Calculated properties

At the r2SCAN+D4+SOC level, a gallium substitutional on zinc in Au3Zn (P-6m2, hexagonal) (1/9 substitution) (remark: doubtful) shows a near-Fermi-level density of states (DOS, window half-width ≈ 0.4 eV) of 0.348 states/eV per atom.
According to SevenNet-l3i5 (machine-learned potential), a carbon substitutional on phosphorus in N2PSbTi4 (P-6m2, hexagonal) (1/4 substitution) has a substitutional energy of 1.75 eV.
According to DFT (PBEsol), a neutral interstitial hydrogen atom in HfO8Sn3 (Immm, orthorhombic) (supercell size: 24 atoms, reference: pure elements) has a formation enthalpy of 0.89 eV.
At the PET-MAD-S 1.6 (machine-learned potential) level, Cd4Zn3S7 (Imm2) shows an E_form of -0.90 eV atom⁻¹.
According to HSE06 hybrid DFT, a gold substitutional on magnesium in ilmenite-type MgO3Ti (1/8 substitution) has a theoretical HOMO-LUMO gap of 2.007 eV, a total magnetic moment per cell of 1 μB and a largest atomic spin magnetic moment of 0.553 μB.
At the r2SCAN+D4 level, Al2Ga3N2P3(010) surface (Cm, monoclinic) (t_film = 5.3 Å) shows an ionization potential of 5.54 eV.
According to DFT-LDA, the (110) surface of RuCoGa2 (Fm-3m) (6.2 Å film) has a near-Fermi-level density of states (DOS, window half-width ≈ 0.2 eV) of 1.080 states/eV per atom, a DOS spin polarization near E_F of -25.95 % and a largest atomic spin magnetic moment of 0.472 μB.
At the DFT (PBEsol) level, a neutral selenium self-interstitial in ordered Li2S0.5Se0.5 (P4/mmm, tetragonal) (supercell size: 48 atoms, reference: pure elements) shows a formation enthalpy of 1.66 eV.
At the r2SCAN meta-GGA level, In3Ir4O14Y (R-3m, rhombohedral) (remark: doubtful) shows a formation energy referenced to the Fd-3m phases of Y2Ir2O7 and In2Ir2O7 of -13.50 meV/atom.
At the optB86b-vdW+U level, O4SiTi(100) surface (P-421m, tetragonal) (t_film = 10.9 Å) (remark: doubtful: it includes the strain energy of another functional's geometry) shows a specific surface energy of 1.23 J/m2.
At the DFT (PBEsol) level, Co4Ni3Pd (P-6m2, hexagonal) shows a mass density of 9.806 g/cm3, a mean NN distance of 2.452 Å, a lattice parameter along the a axis of 4.997 Å, a lattice constant c of 4.058 Å, a mean nearest-neighbour (NN) distance of nickel for a coordination number of 12 of 2.489 Å and a mean nearest-neighbour (NN) distance of palladium for a coordination number of 12 of 2.511 Å.
At the r2SCAN+rVV10 level, a neutral Te vacancy (site 1 of 2) in Ge4SSeTe2 (R3m) (32-atom cell) shows a theoretical maximum gap around the Fermi energy of 0.438 eV and a theoretical HOMO-LUMO gap of 0.438 eV.
At the DFT (PBEsol) level, a silicon substitutional on nitrogen in H6NC2OCl (P21/m, monoclinic) (1/4 substitution) shows a total magnetic moment per cell of 1 μB and a largest atomic spin magnetic moment of 0.652 μB.
At the DFT-LDA level, AsBiCa2Cd(100) surface (Cmc21, orthorhombic) (t_film = 8.9 Å) (remark: doubtful: it includes the strain energy of another functional's geometry) shows a specific surface energy of 0.80 J/m2.
According to vdW-DF2, Ni3Pd(11-20) surface (R-3m, rhombohedral) (t_film = 7.7 Å) has a near-Fermi-level density of states (DOS, window half-width ≈ 0.2 eV) of 1.622 states/eV per atom, a DOS spin polarization near E_F of -72.50 % and a largest atomic spin magnetic moment of 0.781 μB.
At the r2SCAN+SOC level, C4HfMoNb2(010) surface (C2/m, monoclinic) (t_film = 7.9 Å) shows a work function Φ of 3.70 eV.
At the AM05 level, the (100) surface of Mg2LaInSi (I4mm) (4.4 Å film) (remark: doubtful: it includes the strain energy of another functional's geometry) shows a specific surface energy of 1.06 J/m2.
According to r2SCAN meta-GGA, the (100) surface of MgCoGe (P4/nmm) (13.4 Å film) has a mean NN distance of 2.444 Å, a height difference between the highest and lowest nuclei in the film of 11.94 Å and a closest atom–atom distance of 2.285 Å.
According to DFT (PBEsol), an indium substitutional on zinc (5-fold site) in Ga4PdSr2Zn3 (C222, orthorhombic) (1/9 substitution) has a substitutional energy of 0.05 eV.
At the HSE06 hybrid DFT level, a fluorine substitutional on oxygen (site 1 of 4) in HfO7Si2V (C2, monoclinic) (1/21 substitution) (remark: doubtful: it includes the strain energy of another functional's geometry) shows a substitutional energy of 3.44 eV.
According to PET-OMat-S (machine-learned potential), CoFe3Pt4 (P4/mmm, tetragonal) has a Hill shear modulus of 88.15 GPa, a Young's modulus (Voigt–Reuss–Hill average) of 227.3 GPa, an elastic stiffness constant C11 of 334.7 GPa, an elastic stiffness constant C12 of 50.04 GPa, an elastic stiffness constant C13 of 142.8 GPa and an elastic stiffness constant C33 of 280.2 GPa.
According to r2SCAN meta-GGA, a neutral silicon vacancy defect in Cu2LuSi2 (I4/mmm, tetragonal) (supercell size: 25 atoms) has an average outward relaxation of the first-neighbor shell around the defect of -0.107 Å and a largest host-atom relaxation distance of 0.221 Å.
At the DFT (PBEsol) level, a ruthenium substitutional on magnesium in wurtzite MgTe (1/18 substitution) shows a total magnetic moment per cell of 2 μB and a largest atomic spin magnetic moment of 1.185 μB.
At the r2SCAN meta-GGA level, PPtTm (P-6m2, hexagonal) shows an E_form of -1.36 eV atom⁻¹.